First-principles data

Task: estimate the PBEsol+D3(BJ) result for NaKSb₂O₄ (C2) (remark: doubtful: it includes the strain energy of another functional's geometry).
Answer: energy of mixing from KSbO2 and NaSbO2 in the C2/c structure 28.05 meV/atom